Simulation summary

formula	system	method	remark	result
Ga substituting for Al at the Σ5 (210)[001] symmetric tilt grain boundary in fcc Al	one Ga atom per 0.18 nm² of boundary, pulled along its normal at 0 K with the lateral lattice held, 32-site bicrystal 4.0 Å across at its narrowest with boundaries 15 Å apart, strain counted from the clean bicrystal's length, tension positive	RPBE	not fully relaxed	normal stress (at 15% strain) 3.2 GPa
O_i at the Σ9(114)[1-10] STGB in bcc Mo	one O per 0.21 nm² of grain boundary, 0 K tensile test along the boundary normal without Poisson contraction, 36-site bicrystal, smallest width 4.5 Å, boundary separation 14 Å, strain referenced to the pristine bicrystal length, tensile positive	PBEsol	not fully relaxed	normal stress (at 18% strain) 14.4 GPa
a perfect crystal of fluorite NiSi2	pulled normal to (111) at 0 K with the lateral lattice held and no shear, in its smallest cell, which allows no slip, tension positive	RPBE	-	normal stress (at 0% strain) -0.1 GPa; normal stress (at 3% strain) 6.2 GPa; normal stress (at 6% strain) 10.7 GPa; normal stress (at 9% strain) 13.8 GPa; normal stress (at 12% strain) 16.1 GPa; normal stress (at 15% strain) 18.0 GPa
Ru (10-11)[1-210] STGB (hcp)	28-site bicrystal, 2.7 Å wide at its narrowest, GBs every 14 Å, 450 eV basis cutoff, strained along the GB normal at 0 K with lateral lattice constants fixed, ε = 0 at the pristine bicrystal length, positive = tensile	RPBE	-	normal stress (at 0% strain) -0.1 GPa; normal stress (at 3% strain) 14.0 GPa; normal stress (at 6% strain) 24.5 GPa; normal stress (at 9% strain) 31.6 GPa; normal stress (at 12% strain) 34.7 GPa; normal stress (at 13.5% strain) 35.6 GPa
the Σ3 (11-1)/(-1-15)[1-10] asymmetric tilt grain boundary in fcc Cu	pulled along its normal at 0 K with the lateral lattice held, 39-site bicrystal 2.5 Å across at its narrowest with boundaries 14 Å apart, 450 eV cutoff, strain counted from the clean bicrystal's length, tension positive	r2SCAN	-	normal stress (at 14.25% strain) 17.3 GPa